1. SiH(CH3)3 + OH → Si(CH3)3 + H2O (abstraction, gas phase): transition-state theory with Eckart tunneling on PW6B95-D3(BJ)//ωB97X-D3(BJ) (remark: overstated, as the saddle lies below the reactants) log10 of the rate constant in cm³ molecule⁻¹ s⁻¹ (100 °C, high-pressure limit) -10.3, log10 of the rate constant in cm³ molecule⁻¹ s⁻¹ (200 °C, high-pressure limit) -10.5, log10 of the rate constant in cm³ molecule⁻¹ s⁻¹ (300 °C, high-pressure limit) -10.6, log10 of the rate constant in cm³ molecule⁻¹ s⁻¹ (400 °C, high-pressure limit) -10.7
2. metathesis reaction MoO2Br2 + Si2H6 → MoH(O)2Br + SiH3SiH2Br in the gas phase: transition-state theory with Eckart tunneling on PW6B95-D3(BJ)//ωB97X-D3(BJ) (remark: not checked against measurements) log10 of the rate constant in cm³ molecule⁻¹ s⁻¹ (100 °C, high-pressure limit) -29.3, log10 of the rate constant in cm³ molecule⁻¹ s⁻¹ (200 °C, high-pressure limit) -26.1, log10 of the rate constant in cm³ molecule⁻¹ s⁻¹ (300 °C, high-pressure limit) -24.1, log10 of the rate constant in cm³ molecule⁻¹ s⁻¹ (400 °C, high-pressure limit) -22.6
3. oxidative addition step Rh(acac)(CO) (g) + NH3 (g) → RhH(acac)(NH2)(CO) (g), acac: acetylacetonate: transition-state theory with Eckart tunneling on PBE0-D3(BJ)//ωB97X-D3(BJ) (remark: the same calculation in ωB97M-V missed its lab check on rates; may be far slower at low pressure; the pair may be trapped as a complex) log10 of the rate constant in cm³ molecule⁻¹ s⁻¹ (100 °C, high-pressure limit) -13.4, log10 of the rate constant in cm³ molecule⁻¹ s⁻¹ (200 °C, high-pressure limit) -13.5, log10 of the rate constant in cm³ molecule⁻¹ s⁻¹ (300 °C, high-pressure limit) -13.4, log10 of the rate constant in cm³ molecule⁻¹ s⁻¹ (400 °C, high-pressure limit) -13.4
4. the gas-phase reaction HfCp2Cl2 + cyclo[OSiH2OSiH2OSiH2] → Hf(OSiH2OSiH2OSiH2Cl)Cp2Cl, second reactant: a molecular model of a siloxane ring of three Si; surface modeled: silica: transition-state theory with Eckart tunneling on r2SCAN-D4//ωB97X-D3(BJ) (remark: not checked against measurements) log10 of the rate constant in cm³ molecule⁻¹ s⁻¹ (100 °C, high-pressure limit) -30.6, log10 of the rate constant in cm³ molecule⁻¹ s⁻¹ (200 °C, high-pressure limit) -27.5, log10 of the rate constant in cm³ molecule⁻¹ s⁻¹ (300 °C, high-pressure limit) -25.5, log10 of the rate constant in cm³ molecule⁻¹ s⁻¹ (400 °C, high-pressure limit) -24.0
5. gas-phase reaction Ru(C2H5)Cp(CO) + SiH3NHSiH3 → RuH(N(SiH3)2)(C2H5)Cp(CO), second reactant: a molecular model of an imide bridge; surface modeled: silicon nitride: transition-state theory with Eckart tunneling on ωB97M-V//ωB97X-D3(BJ) (remark: not checked against measurements) log10 of the rate constant in cm³ molecule⁻¹ s⁻¹ (100 °C, high-pressure limit) -26.2, log10 of the rate constant in cm³ molecule⁻¹ s⁻¹ (200 °C, high-pressure limit) -24.1, log10 of the rate constant in cm³ molecule⁻¹ s⁻¹ (300 °C, high-pressure limit) -22.7, log10 of the rate constant in cm³ molecule⁻¹ s⁻¹ (400 °C, high-pressure limit) -21.6
6. the gas-phase ligand exchange Cu(iPr-amd) + SiH2Cl2 → CuCl + SiH2ClN(C(CH3)(NCH(CH3)2))(CH(CH3)2), iPr-amd: N,N'-diisopropylacetamidinate: transition-state theory with Eckart tunneling on ωB97M-V//ωB97X-D3(BJ) (remark: not checked against measurements; a lower saddle may exist; overstated, as the saddle lies below the reactants; the pair may be trapped as a complex) log10 of the rate constant in cm³ molecule⁻¹ s⁻¹ (100 °C, high-pressure limit) -10.9, log10 of the rate constant in cm³ molecule⁻¹ s⁻¹ (200 °C, high-pressure limit) -12.0, log10 of the rate constant in cm³ molecule⁻¹ s⁻¹ (300 °C, high-pressure limit) -12.7, log10 of the rate constant in cm³ molecule⁻¹ s⁻¹ (400 °C, high-pressure limit) -13.2
7. gas-phase oxidative addition Ru(C2H5)Cp(CO) + Si2H6 → Ru(C2H5)(SiH3)2Cp(CO): transition-state theory with Eckart tunneling on PBE0-D3(BJ)//ωB97X-D3(BJ) (remark: the same calculation in ωB97M-V missed its lab check on rates; may be far slower at low pressure) log10 of the rate constant in cm³ molecule⁻¹ s⁻¹ (100 °C, high-pressure limit) -20.6, log10 of the rate constant in cm³ molecule⁻¹ s⁻¹ (200 °C, high-pressure limit) -19.3, log10 of the rate constant in cm³ molecule⁻¹ s⁻¹ (300 °C, high-pressure limit) -18.5, log10 of the rate constant in cm³ molecule⁻¹ s⁻¹ (400 °C, high-pressure limit) -17.9
8. gas-phase reaction HfI4 + SiH3OH → Hf(OSiH3)I3 + HI, second reactant: a molecular model of a lone silanol, in its smallest model; surface modeled: silica: transition-state theory with Eckart tunneling on PW6B95-D3(BJ)//ωB97X-D3(BJ) (remark: not checked against measurements) log10 of the rate constant in cm³ molecule⁻¹ s⁻¹ (100 °C, high-pressure limit) -14.5, log10 of the rate constant in cm³ molecule⁻¹ s⁻¹ (200 °C, high-pressure limit) -14.5, log10 of the rate constant in cm³ molecule⁻¹ s⁻¹ (300 °C, high-pressure limit) -14.4, log10 of the rate constant in cm³ molecule⁻¹ s⁻¹ (400 °C, high-pressure limit) -14.3
9. gas-phase abstraction Ni(acac)2 + OH → Ni(CH3C(O)CHC(CH2)O)(acac) + H2O, acac: acetylacetonate: transition-state theory with Eckart tunneling on PW6B95-D3(BJ)//ωB97X-D3(BJ) (remark: not checked against measurements; a ground state's spin is unsure) log10 of the rate constant in cm³ molecule⁻¹ s⁻¹ (100 °C, high-pressure limit) -14.2, log10 of the rate constant in cm³ molecule⁻¹ s⁻¹ (200 °C, high-pressure limit) -14.1, log10 of the rate constant in cm³ molecule⁻¹ s⁻¹ (300 °C, high-pressure limit) -14.0, log10 of the rate constant in cm³ molecule⁻¹ s⁻¹ (400 °C, high-pressure limit) -13.9
10. Zn(C2H5)2 + CH3OH → Zn(C2H5)(CH3O) + C2H6 (gas-phase protonolysis): transition-state theory with Eckart tunneling on PW6B95-D3(BJ)//ωB97X-D3(BJ) (remark: the same calculation in ωB97M-V missed its lab check on rates) log10 of the rate constant in cm³ molecule⁻¹ s⁻¹ (100 °C, high-pressure limit) -22.6, log10 of the rate constant in cm³ molecule⁻¹ s⁻¹ (200 °C, high-pressure limit) -20.9, log10 of the rate constant in cm³ molecule⁻¹ s⁻¹ (300 °C, high-pressure limit) -19.7, log10 of the rate constant in cm³ molecule⁻¹ s⁻¹ (400 °C, high-pressure limit) -18.9
11. gas-phase ligand exchange Cu(iPr-amd) + SiH3N(CH3)2 → Cu(N(CH3)2) + SiH3N(C(CH3)(NCH(CH3)2))(CH(CH3)2), iPr-amd: N,N'-diisopropylacetamidinate: transition-state theory with Eckart tunneling on PBE0-D3(BJ)//ωB97X-D3(BJ) (remark: not checked against measurements; in ωB97M-V at 300 °C it's limited by the products' separation, so only an upper bound; overstated, as the saddle lies below the reactants) log10 of the rate constant in cm³ molecule⁻¹ s⁻¹ (100 °C, high-pressure limit) -21.0, log10 of the rate constant in cm³ molecule⁻¹ s⁻¹ (200 °C, high-pressure limit) -18.6, log10 of the rate constant in cm³ molecule⁻¹ s⁻¹ (300 °C, high-pressure limit) -17.0, log10 of the rate constant in cm³ molecule⁻¹ s⁻¹ (400 °C, high-pressure limit) -15.9
12. the gas-phase reaction MoO2Br2 + SiF(OSiH3)3 → MoO2BrF + SiBr(OSiH3)3, second reactant: a molecular model of a fluoride; surface modeled: silica: transition-state theory with Eckart tunneling on PW6B95-D3(BJ)//ωB97X-D3(BJ) (remark: not checked against measurements) log10 of the rate constant in cm³ molecule⁻¹ s⁻¹ (100 °C, high-pressure limit) -31.5, log10 of the rate constant in cm³ molecule⁻¹ s⁻¹ (200 °C, high-pressure limit) -28.4, log10 of the rate constant in cm³ molecule⁻¹ s⁻¹ (300 °C, high-pressure limit) -26.3, log10 of the rate constant in cm³ molecule⁻¹ s⁻¹ (400 °C, high-pressure limit) -24.8
13. metathesis reaction MoF6(g) + SiH3N(CH3)2(g) → Mo(N(CH3)2)F5(g) + SiH3F(g): transition-state theory with Eckart tunneling on PW6B95-D3(BJ)//ωB97X-D3(BJ) (remark: not checked against measurements; overstated, as the saddle lies below the reactants) log10 of the rate constant in cm³ molecule⁻¹ s⁻¹ (100 °C, high-pressure limit) -15.4, log10 of the rate constant in cm³ molecule⁻¹ s⁻¹ (200 °C, high-pressure limit) -15.6, log10 of the rate constant in cm³ molecule⁻¹ s⁻¹ (300 °C, high-pressure limit) -15.6, log10 of the rate constant in cm³ molecule⁻¹ s⁻¹ (400 °C, high-pressure limit) -15.6
14. gas-phase reaction RuO4 + SiF(OH)(OSiH3)2 → RuO3(OSiF(OSiH3)2)(OH), second reactant: a molecular model of a silanol beside a fluoride; surface modeled: silica: transition-state theory with Eckart tunneling on PW6B95-D3(BJ)//ωB97X-D3(BJ) (remark: not checked against measurements) log10 of the rate constant in cm³ molecule⁻¹ s⁻¹ (100 °C, high-pressure limit) -31.6, log10 of the rate constant in cm³ molecule⁻¹ s⁻¹ (200 °C, high-pressure limit) -28.2, log10 of the rate constant in cm³ molecule⁻¹ s⁻¹ (300 °C, high-pressure limit) -26.0, log10 of the rate constant in cm³ molecule⁻¹ s⁻¹ (400 °C, high-pressure limit) -24.4
15. metathesis reaction RhCl3 + Zn(C2H5)2 → Rh(C2H5)Cl2 + Zn(C2H5)Cl in the gas phase: transition-state theory with Eckart tunneling on ωB97M-V//ωB97X-D3(BJ) (remark: not checked against measurements; a ground state's spin is unsure; overstated, as the saddle lies below the reactants; the pair may be trapped as a complex) log10 of the rate constant in cm³ molecule⁻¹ s⁻¹ (100 °C, high-pressure limit) -10.6, log10 of the rate constant in cm³ molecule⁻¹ s⁻¹ (200 °C, high-pressure limit) -11.4, log10 of the rate constant in cm³ molecule⁻¹ s⁻¹ (300 °C, high-pressure limit) -12.0, log10 of the rate constant in cm³ molecule⁻¹ s⁻¹ (400 °C, high-pressure limit) -12.4
16. gas-phase conversion of InF3 to In(SiH3)F2 via silylation by SiH4 with release of HF: transition-state theory with Eckart tunneling on ωB97M-V//ωB97X-D3(BJ) (remark: not checked against measurements) log10 of the rate constant in cm³ molecule⁻¹ s⁻¹ (100 °C, high-pressure limit) -24.4, log10 of the rate constant in cm³ molecule⁻¹ s⁻¹ (200 °C, high-pressure limit) -21.9, log10 of the rate constant in cm³ molecule⁻¹ s⁻¹ (300 °C, high-pressure limit) -20.2, log10 of the rate constant in cm³ molecule⁻¹ s⁻¹ (400 °C, high-pressure limit) -18.9
17. gas-phase conversion of Hf(CH3O)4 to Hf(CH3O)3(SiH3) via silylation by SiH4 with release of CH3OH: transition-state theory with Eckart tunneling on r2SCAN-D4//ωB97X-D3(BJ) (remark: not checked against measurements) log10 of the rate constant in cm³ molecule⁻¹ s⁻¹ (100 °C, high-pressure limit) -31.4, log10 of the rate constant in cm³ molecule⁻¹ s⁻¹ (200 °C, high-pressure limit) -27.2, log10 of the rate constant in cm³ molecule⁻¹ s⁻¹ (300 °C, high-pressure limit) -24.4, log10 of the rate constant in cm³ molecule⁻¹ s⁻¹ (400 °C, high-pressure limit) -22.4
18. gas-phase ligand exchange Pt(MeCp)(CH3)3 + AlH3 → PtH(CH3)3 + AlH2(MeCp): transition-state theory with Eckart tunneling on r2SCAN-D4//ωB97X-D3(BJ) (remark: not checked against measurements; the pair may be trapped as a complex) log10 of the rate constant in cm³ molecule⁻¹ s⁻¹ (100 °C, high-pressure limit) -16.8, log10 of the rate constant in cm³ molecule⁻¹ s⁻¹ (200 °C, high-pressure limit) -14.7, log10 of the rate constant in cm³ molecule⁻¹ s⁻¹ (300 °C, high-pressure limit) -14.0, log10 of the rate constant in cm³ molecule⁻¹ s⁻¹ (400 °C, high-pressure limit) -13.9
19. metathesis reaction RhCl(CO)2 + AlH(CH3)2 → RhH(CO)2 + Al(CH3)2Cl in the gas phase: transition-state theory with Eckart tunneling on ωB97M-V//ωB97X-D3(BJ) (remark: not checked against measurements; in ωB97M-V at 300 °C it's limited by collisions, so only an upper bound; overstated, as the saddle lies below the reactants; the pair may be trapped as a complex) log10 of the rate constant in cm³ molecule⁻¹ s⁻¹ (100 °C, high-pressure limit) -9.5, log10 of the rate constant in cm³ molecule⁻¹ s⁻¹ (200 °C, high-pressure limit) -9.4, log10 of the rate constant in cm³ molecule⁻¹ s⁻¹ (300 °C, high-pressure limit) -9.4, log10 of the rate constant in cm³ molecule⁻¹ s⁻¹ (400 °C, high-pressure limit) -9.4
20. gas-phase H2O activation by IrH(CO)3 through oxidative addition to yield IrH2(OH)(CO)3: transition-state theory with Eckart tunneling on PBE0-D3(BJ)//ωB97X-D3(BJ) (remark: the same calculation in ωB97M-V missed its lab check on rates; may be far slower at low pressure) log10 of the rate constant in cm³ molecule⁻¹ s⁻¹ (100 °C, high-pressure limit) -32.1, log10 of the rate constant in cm³ molecule⁻¹ s⁻¹ (200 °C, high-pressure limit) -28.3, log10 of the rate constant in cm³ molecule⁻¹ s⁻¹ (300 °C, high-pressure limit) -25.7, log10 of the rate constant in cm³ molecule⁻¹ s⁻¹ (400 °C, high-pressure limit) -23.8
21. gas-phase NH3 activation by RuCl2(CO)2 through oxidative addition to yield RuH(NH2)Cl2(CO)2: transition-state theory with Eckart tunneling on r2SCAN-D4//ωB97X-D3(BJ) (remark: the same calculation in ωB97M-V missed its lab check on rates; may be far slower at low pressure; the pair may be trapped as a complex) log10 of the rate constant in cm³ molecule⁻¹ s⁻¹ (100 °C, high-pressure limit) -23.7, log10 of the rate constant in cm³ molecule⁻¹ s⁻¹ (200 °C, high-pressure limit) -21.5, log10 of the rate constant in cm³ molecule⁻¹ s⁻¹ (300 °C, high-pressure limit) -20.1, log10 of the rate constant in cm³ molecule⁻¹ s⁻¹ (400 °C, high-pressure limit) -19.0
22. gas-phase abstraction from ZrF4 by atomic hydrogen to form ZrF3 and HF: transition-state theory with Eckart tunneling on PW6B95-D3(BJ)//ωB97X-D3(BJ) (remark: not checked against measurements) log10 of the rate constant in cm³ molecule⁻¹ s⁻¹ (100 °C, high-pressure limit) -22.6, log10 of the rate constant in cm³ molecule⁻¹ s⁻¹ (200 °C, high-pressure limit) -20.0, log10 of the rate constant in cm³ molecule⁻¹ s⁻¹ (300 °C, high-pressure limit) -18.2, log10 of the rate constant in cm³ molecule⁻¹ s⁻¹ (400 °C, high-pressure limit) -17.0
23. gas-phase conversion of TiI4 to Ti(SiH3)I3 via silylation by Si2H6 with release of SiH3I: transition-state theory with Eckart tunneling on CCSD(T)//ωB97X-D3(BJ) (remark: not checked against measurements; its basis overbinds saddles with such heavy atoms, so the barrier is probably too low) log10 of the rate constant in cm³ molecule⁻¹ s⁻¹ (100 °C, high-pressure limit) -37.2, log10 of the rate constant in cm³ molecule⁻¹ s⁻¹ (200 °C, high-pressure limit) -32.3, log10 of the rate constant in cm³ molecule⁻¹ s⁻¹ (300 °C, high-pressure limit) -29.1, log10 of the rate constant in cm³ molecule⁻¹ s⁻¹ (400 °C, high-pressure limit) -26.9
24. gas-phase reaction MoO2Br2 + Si(OH)2(OSiH3)2 → MoO2(OSi(OH)(OSiH3)2)Br + HBr, second reactant: a molecular model of a geminal silanol; surface modeled: silica: transition-state theory with Eckart tunneling on r2SCAN-D4//ωB97X-D3(BJ) (remark: not checked against measurements; another of the model's groups binds in the highest saddle, which may lie too low) log10 of the rate constant in cm³ molecule⁻¹ s⁻¹ (100 °C, high-pressure limit) -21.0, log10 of the rate constant in cm³ molecule⁻¹ s⁻¹ (200 °C, high-pressure limit) -20.2, log10 of the rate constant in cm³ molecule⁻¹ s⁻¹ (300 °C, high-pressure limit) -19.6, log10 of the rate constant in cm³ molecule⁻¹ s⁻¹ (400 °C, high-pressure limit) -19.2